Simulation summary

With rev-vdW-DF2, we obtain for HCOOH* dissociation to COOH* + H* on CO/Mo(321) with 9.0 CO species/nm² (lateral cell area: 1.11 nm²) (remark: this method missed its lab check on clean surfaces' barriers; the surface itself rearranges; the layer has a lower arrangement that the search missed; the layer rearranges into a higher form than its reference, and a lower one may exist; the search may have missed a lower arrangement of the layer) an activation barrier from the adsorbed reactant of 0.59 eV.
Calculations on the CH3CH(CH2)CH3 ligand dissociation Al(CH3CH(CH2)CH3)3* → Al(CH3CH(CH2)CH3)2* + CH3CH(CH2)CH3* on the Al/Ni-terminated (110) surface of NiAl at a CH2CHCH2 precoverage of 1.8 nm⁻² (lateral cell area: 1.64 nm²) with r2SCAN+rVV10//rev-vdW-DF2 (remark: the same calculation in rev-vdW-DF2 missed its lab check on clean surfaces' barriers; the barrier may be too high, as the path starts above the reactants' lowest state; the saddle has no imaginary mode on a rigid slab; the layer rearranges into a higher form than its reference, and a lower one may exist) yield an activation barrier from the adsorbed reactant of 0.44 eV.